First-principles data

- Mg3ZnO4 (space group P3m1), (11-20) surface, 8.0 Å film: TPSS electron affinity 2.75 eV
- SnSi2 (space group C2/m), (100) slab, 6.2 Å film, hydrogen-capped: GGA-PBE electron affinity 3.75 eV
- WMoS4 (space group Pm), sheet, 3 layers: optB88-vdW (remark: doubtful) electron affinity 4.49 eV
- In5P3As2 (space group I-4m2), (100) slab, 8.6 Å film: GGA-PBE electron affinity 4.08 eV
- PtPdSe2S2, ultrathin sheet: GGA-PBEsol (remark: doubtful) electron affinity 4.39 eV
- tin monocarbide (SnC) (space group P63mc), (10-10) slab, 6.2 Å film, hydrogen-capped: vdW-DF-C09 electron affinity 2.28 eV
- K4SeTe (space group R-3m), (11-20) slab, 11.1 Å film: PBEsol+D3(BJ) electron affinity 1.94 eV
- InGa3As3Sb (space group Cm), (010) slab, 8.3 Å film: GGA-PBEsol electron affinity 3.99 eV